DFT results

With ωB97X-D3(BJ), we obtain for the homogeneous gas-phase protolytic reaction between W(OH)₃Cl₃ and H₂O producing W(OH)₄Cl₂ and HCl a W-O distance (new bond in the first product) of 1.87 Å, a W-O Mayer bond order (new bond in the first product) of 1.22, a Hirshfeld charge on the W in the first product of 0.81 e, a H-Cl distance (new bond in the second product) of 1.28 Å and a H-Cl Mayer bond order (new bond in the second product) of 0.99.

Calculations on the second transition state of F⁻ attack on the WO₃ model cluster WO₂(OH)-OWO₂OH in aqueous solution (W–O cleavage pathway) (2 further explicit waters, etchant at 1 mol/L, a path on which the metal first binds the new group; at this point: W-O breaks and H transfer) with B3LYP-D4/C-PCM yield a W-O distance (bond to the leaving group) of 2.515 Å and a magnitude of the imaginary frequency of 657 cm-1.